Q: What does MS1 give for hexagonal Re2GaC (space group P6_3/mmc)?
A: The mean density of states in a window of roughly ±0.2 eV centred on E_F is 0.764 states/eV per atom.

Q: What does GGA-PBEsol give for orthorhombic chromium monoboride (space group Cmcm)?
A: The mean density of states in a window of roughly ±0.2 eV centred on E_F is 0.665 states/eV per atom and the average Fermi velocity is 3.416 10⁵ m/s.

Task: estimate the GGA-PBEsol result for B3Al2P4As (space group R3m).
Answer: mean density of states in a window of roughly ±0.2 eV centred on E_F 0.128 states/eV per atom

Task: estimate the HSE result for orthorhombic Zr3Ru (space group Immm).
Answer: mean density of states in a window of roughly ±0.2 eV centred on E_F 0.768 states/eV per atom and average Fermi velocity 3.534 10⁵ m/s

Q: What does HISS give for tetragonal HfZrIn (space group I4mm)?
A: The mean density of states in a window of roughly ±0.2 eV centred on E_F is 0.752 states/eV per atom and the average Fermi velocity is 4.112 10⁵ m/s.

Task: estimate the GGA-PBEsol result for YRuAl2 (space group Cmcm).
Answer: mean density of states in a window of roughly ±0.2 eV centred on E_F 0.645 states/eV per atom, isotropic shear modulus μ (Hill approximation) 34.33 GPa, isotropic Young's modulus in the Voigt–Reuss–Hill (VRH) scheme 92.12 GPa, Poisson's ratio (Voigt–Reuss–Hill average) 0.342, polycrystalline longitudinal elastic wave velocity v_l 5.095 km s⁻¹ and v_t (polycrystal) 2.498 km s⁻¹

Q: What does r²SCAN give for tetragonal NbGeAs (space group P4/nmm)?
A: The mean density of states in a window of roughly ±0.2 eV centred on E_F is 0.278 states/eV per atom, the unscreened plasma energy averaged over polarisation directions is 2.597 eV, the ab-plane unscreened plasma frequency is 2.590 eV, the intraband plasma frequency ω_p (E ∥ c) is 2.612 eV, the mean ρ_0 × λ over crystal directions is 29.38 10⁻¹⁶ Ω m² and the in-plane ρλ product is 27.50 10⁻¹⁶ Ω m².

Task: estimate the HSE result for orthorhombic Ba3Mn2O5 (space group Immm) (remark: not the ground state).
Answer: mean density of states in a window of roughly ±0.2 eV centred on E_F 0.108 states/eV per atom, spin polarization near the Fermi level 17.53 % and maximum local spin moment 3.369 μ_B

Task: estimate the HISS result for YCo2NiB (space group P4/mmm) (on the lattice of YRh2NiB).
Answer: mean density of states in a window of roughly ±0.2 eV centred on E_F 0.298 states/eV per atom, spin polarization near the Fermi level -24.11 % and maximum local spin moment 2.111 μ_B

Task: estimate the AM05+SOC result for cubic MgZn2Ir (space group Fm-3m).
Answer: mean density of states in a window of roughly ±0.2 eV centred on E_F 0.380 states/eV per atom and average Fermi velocity 7.723 10⁵ m/s

Task: estimate the DFT-LDA result for tetragonal TiPdRhGa (space group I-4m2).
Answer: mean density of states in a window of roughly ±0.2 eV centred on E_F 0.577 states/eV per atom and average Fermi velocity 2.110 10⁵ m/s

Q: What does WC give for MgLa2Zn (space group Fm-3m)?
A: The mean density of states in a window of roughly ±0.2 eV centred on E_F is 0.909 states/eV per atom and the average Fermi velocity is 3.999 10⁵ m/s.

Task: estimate the r²SCAN result for trigonal TiWS2Te2 (space group P3m1).
Answer: mean density of states in a window of roughly ±0.2 eV centred on E_F 0.276 states/eV per atom

Q: What does HSE give for orthorhombic Ba2ScO3 (space group Immm) (+1.5% axial strain along [001] at fixed cross-section)?
A: The mean density of states in a window of roughly ±0.2 eV centred on E_F is 0.105 states/eV per atom, the E_strain is 1.957 meV atom⁻¹ and the applied uniaxial stress (σ > 0 for tension) is 2.198 GPa.

Q: What does r²SCAN+rVV10 give for AlPt (space group P4/mmm)?
A: The mean density of states in a window of roughly ±0.2 eV centred on E_F is 0.315 states/eV per atom.

Q: What does GGA-PBEsol give for Ca3Zn2Ga (space group P4/mmm) (+1% biaxial strain in the (100) plane, other dimensions held)?
A: The mean density of states in a window of roughly ±0.2 eV centred on E_F is 0.534 states/eV per atom, the E_strain is 1.254 meV atom⁻¹ and the avg. in-plane stress (+ = tension) is 0.872 GPa.